{"formula": "Hf2ScAs", "sg": "Cmcm", "xc": "r2SCAN", "density of states within about 0.4 eV of the Fermi energy [states/eV per atom]": 0.733}
{"formula": "1T-MnSe2", "sg": "P-3m1", "xc": "rev-vdW-DF2", "density of states within about 0.4 eV of the Fermi energy [states/eV per atom]": 0.596, "spin polarization around the Fermi energy [%]": -24.40, "maximum local spin moment [Bohr magnetons]": 2.771, "measured": "MnSe2 (cubic, Pa-3): ordered moment 5 μB (for Mn, 4.2 K)"}
{"formula": "Pt4Co3Mo", "sg": "I4/mmm", "xc": "TASK", "remark": "doubtful", "density of states within about 0.4 eV of the Fermi energy [states/eV per atom]": 0.825, "spin polarization around the Fermi energy [%]": -56.40, "maximum local spin moment [Bohr magnetons]": 2.264}
{"formula": "InAu3Cu3Ag", "sg": "P3m1", "case": "(2,2) superlattice", "xc": "r2SCAN", "remark": "doubtful: the k-mesh, or the interpolation on it, may be too coarse", "density of states within about 0.4 eV of the Fermi energy [states/eV per atom]": 0.270}
{"formula": "AlPt3", "sg": "Pm-3m", "xc": "r2SCAN+rVV10", "density of states within about 0.4 eV of the Fermi energy [states/eV per atom]": 0.566}
{"formula": "TaNb2SiGe", "sg": "Pmc21", "case": "4 + 4 superlattice", "xc": "PBEsol", "density of states within about 0.4 eV of the Fermi energy [states/eV per atom]": 0.549}
{"formula": "RhCuCo4Ti2", "sg": "P4/mmm", "case": "(1,1) superlattice", "xc": "r2SCAN", "remark": "doubtful", "density of states within about 0.4 eV of the Fermi energy [states/eV per atom]": 0.534, "spin polarization around the Fermi energy [%]": -80.04, "shear modulus (VRH average) [GPa]": 92.98, "polycrystalline Young's modulus (Hill) [GPa]": 239.0, "stiffness matrix element C11 [GPa]": 283.1, "stiffness matrix element C12 [GPa]": 172.6}
{"formula": "In2BPBi2", "sg": "I-4m2", "xc": "r2SCAN", "density of states within about 0.4 eV of the Fermi energy [states/eV per atom]": 0.211}
{"formula": "ordered Hf0.5Zr0.5GaSn2", "sg": "Cmmm", "case": "(1,1) superlattice", "xc": "OFR2", "remark": "doubtful: differences from other cells or methods may come from unequal k-meshes, smearings or other settings", "density of states within about 0.4 eV of the Fermi energy [states/eV per atom]": 0.593}
{"formula": "FeNbTa", "sg": "Fmmm", "xc": "LDA", "remark": "doubtful: the average over energy may be far from the value at the Fermi level itself, and can even change the other way", "density of states within about 0.4 eV of the Fermi energy [states/eV per atom]": 1.170}
{"formula": "ScNi4Au", "sg": "F-43m", "xc": "AM05", "density of states within about 0.4 eV of the Fermi energy [states/eV per atom]": 1.151}
{"formula": "Pt3Ni3Cu2Rh2Ta2", "sg": "R3m", "case": "(1,1) superlattice", "xc": "OFR2", "density of states within about 0.4 eV of the Fermi energy [states/eV per atom]": 1.011}
{"formula": "FrZnAs", "sg": "P-6m2", "xc": "LDA (VWN)", "density of states within about 0.4 eV of the Fermi energy [states/eV per atom]": 0.086}
{"formula": "CaNi2GeSi", "sg": "P4/nmm", "xc": "MS-PBEl", "density of states within about 0.4 eV of the Fermi energy [states/eV per atom]": 0.549}
{"formula": "ordered BaTa0.5Nb0.5O3", "sg": "P4/mmm", "case": "(1,1) superlattice", "xc": "rSCAN", "density of states within about 0.4 eV of the Fermi energy [states/eV per atom]": 0.250}
{"formula": "Ti3Ge", "sg": "Pm-3n", "xc": "PBEsol", "density of states within about 0.4 eV of the Fermi energy [states/eV per atom]": 1.395}
{"formula": "Zn2Au3Nb", "sg": "P4/mmm", "xc": "v2-sregTM", "density of states within about 0.4 eV of the Fermi energy [states/eV per atom]": 0.435}
{"formula": "W5Nb", "sg": "C2/m", "xc": "HSE06", "density of states within about 0.4 eV of the Fermi energy [states/eV per atom]": 0.304}
{"formula": "ZnAg2BaSi", "sg": "Imm2", "xc": "optB86b-vdW", "density of states within about 0.4 eV of the Fermi energy [states/eV per atom]": 0.361}
{"formula": "Ga3LiCa", "sg": "I-4m2", "xc": "revTPSS", "density of states within about 0.4 eV of the Fermi energy [states/eV per atom]": 0.353}
{"formula": "NiPt2Pd2Fe3", "sg": "I4mm", "case": "(1,1) superlattice", "xc": "HSE12", "remark": "doubtful: the cells may be in different spin or electronic states, so their differences needn't come from the stated change", "density of states within about 0.4 eV of the Fermi energy [states/eV per atom]": 0.211, "spin polarization around the Fermi energy [%]": -5.75, "maximum local spin moment [Bohr magnetons]": 3.713}
{"formula": "CdNiPtZr", "sg": "F-43m", "xc": "r2SCAN-L", "density of states within about 0.4 eV of the Fermi energy [states/eV per atom]": 0.665}
{"formula": "Hg2CuTi-type CoMn2Ge", "xc": "LDA", "remark": "doubtful", "density of states within about 0.4 eV of the Fermi energy [states/eV per atom]": 0.789, "maximum local spin moment [Bohr magnetons]": 2.988}
{"formula": "WAl5", "sg": "P6322", "xc": "PBEsol", "density of states within about 0.4 eV of the Fermi energy [states/eV per atom]": 0.186}
{"formula": "Ca2LiCdGa6", "sg": "P-4m2", "case": "1 + 1 superlattice", "xc": "HISS", "density of states within about 0.4 eV of the Fermi energy [states/eV per atom]": 0.239}
{"formula": "NiRh2Ta", "sg": "Amm2", "xc": "PBEsol", "remark": "doubtful: the average over energy may be far from the value at the Fermi level itself, and can even change the other way", "density of states within about 0.4 eV of the Fermi energy [states/eV per atom]": 0.700}
{"formula": "PtTi2", "sg": "I4/mmm", "xc": "LDA", "density of states within about 0.4 eV of the Fermi energy [states/eV per atom]": 0.758}
{"formula": "TaHfTi2C2N2", "sg": "C2/m", "case": "(2,2) superlattice", "xc": "HSE06", "density of states within about 0.4 eV of the Fermi energy [states/eV per atom]": 0.272}
{"formula": "Ni2PtCuCo2Si6", "sg": "Pm", "case": "(1,1) superlattice", "xc": "r2SCAN", "density of states within about 0.4 eV of the Fermi energy [states/eV per atom]": 0.439}
{"formula": "CoIrAl2", "sg": "P4/mmm", "case": "4 + 4 superlattice", "xc": "r2SCAN", "density of states within about 0.4 eV of the Fermi energy [states/eV per atom]": 0.259, "spin polarization around the Fermi energy [%]": 31.86, "maximum local spin moment [Bohr magnetons]": 0.526}
{"formula": "Al2ZnAg2Cu2Mn", "sg": "P4mm", "case": "(1,1) superlattice", "xc": "r2SCAN", "density of states within about 0.4 eV of the Fermi energy [states/eV per atom]": 0.297, "spin polarization around the Fermi energy [%]": -19.21, "maximum local spin moment [Bohr magnetons]": 3.762}
{"formula": "TaTiRu2", "sg": "Pmma", "case": "1 + 1 superlattice", "xc": "PBEsol", "density of states within about 0.4 eV of the Fermi energy [states/eV per atom]": 0.712}